1. SnSi₅ (P2/m): revPBE (remark: doubtful: it includes the strain energy of another functional's geometry) formation energy 0.10 eV per atom
2. TiNiCu (I4mm): DFT (PBE) density of states within about 0.4 eV of the Fermi level 0.471 states/eV per atom
3. hexagonal Li3P (P63/mmc), Cd substituting for Li (9-fold site), under +2% of biaxial strain in the (0001) plane, 1 in 54: HSE06 hybrid DFT theoretical widest gap near the Fermi level 0.687 eV, theoretical gap between filled and empty levels 0.000 eV, largest spin moment on one atom 0.075 μB
4. Sn3Hf3S6TeSe5 (P31m): PBE+D3(BJ) volume 24.2 Å³ per atom
5. MoHfP(101̄0) surface (P6̄2m), d_slab = 6.0 Å: DFT (PBE) surface energy 2.20 J/m²
6. rock-salt AgCl, neutral vacant Cl site, 32-atom supercell, Ag-rich conditions: r2SCAN meta-GGA (remark: doubtful: it includes the strain energy of another functional's geometry) formation energy 0.59 eV
7. Al₂GaTi₃, film, in (001) orientation,, approximately 14 Å in thickness, {101}-oriented with respect to the parent tetragonal axes: DFT (PBEsol) density of states within about 0.2 eV of the Fermi level 1.096 states/eV per atom
8. ReMoW₂Se₈ (Pmm2), As substitutional on Se (site 1 of 4), 1-in-16 replacement: vdW-DF density of states within about 0.4 eV of the Fermi level 0.316 states/eV per atom
9. Cu2Al3 (P-3m1), (10-10) surface, 14.4 Å film: MACE-MPA-0 (machine-learned potential) surface energy 1.30 J/m²
10. Heusler FeCo₂Si, neutral vacant Fe site, 32-atom supercell, referenced to the pure elements: DFT (PBEsol) formation energy 0.36 eV
11. ZrHfCo₄Si₄ (Cmmm): revPBE volume 13.7 Å³ per atom
12. In2SeS (R3m), sheet, 1 layer: SevenNet-l3i5+D3(BJ) (machine-learned potential) formation energy -0.48 eV per atom
13. Lu₂Se₃(010) surface (Immm), d_slab = 8.3 Å: DFT (PBEsol) surface energy 0.47 J/m²
14. Ag4Br3Cl (P-43m): r2SCAN+D3(BJ) mean electronic relative permittivity 3.934, long-wavelength refractive index (mean over directions) 1.984, birefringence (extraordinary less ordinary index) 0.000
15. AlBN₂(112̄0) surface (P3m1), d_slab = 8.6 Å: WC electron affinity 2.34 eV
16. Ta4Nb2CN5 (Pm), neutral N vacancy (site 3 of 5), 24-atom cell, from the pure elements: DFT (PBE) formation energy 3.00 eV